Simulation summary

At the r²SCAN level, Ho3Cu4Sn4 [C2/m] shows a D(E_F) with spin-orbit interaction of 0.20 per eV per atom.